DFT results

Within DFT-r2SCAN, FeRhPt in Cmcm is found to have an interband ε2 (0.5 eV) of 81, an interband ε2 (0.75 eV) of 63, an interband ε2 (1 eV) of 53, an interband ε2 (1.25 eV) of 50, an interband ε2 (1.5 eV) of 48 and an interband ε2 (2 eV) of 34. orthorhombic nickel iridium silicide (NiIrSi₂) in Pmm2 was studied in DFT-r2SCAN, where its interband ε2 (0.5 eV) equals 3.4, its interband ε2 (0.75 eV) equals 7.8, its interband ε2 (1 eV) equals 17, its interband ε2 (1.25 eV) equals 19, its interband ε2 (1.5 eV) equals 17 and its interband ε2 (2 eV) equals 16.